Calculated properties

crystal	space group	method	remark	formation energy referenced to the P2/m phases of SnPtS2Te2 and SnPtS2Se2 [meV atom⁻¹]
monoclinic Pt2Sn2S4Te3Se	Cm	rev-vdW-DF2	doubtful: it includes the strain energy of another functional's geometry	3.565
monoclinic Pt2Sn2S4TeSe3	Cm	r2SCAN+rVV10	doubtful: it includes the strain energy of another functional's geometry	2.766